Simulation summary

According to r2SCAN, amorphous Si0.79Mg0.21O1.79 (remark: a learned potential made the glass) has a formation energy E_f of -2.892 eV atom⁻¹.
According to r2SCAN+D3, amorphous As60Se20Te20 (remark: a learned potential made the glass) has a formation energy E_f of 0.0729 eV atom⁻¹.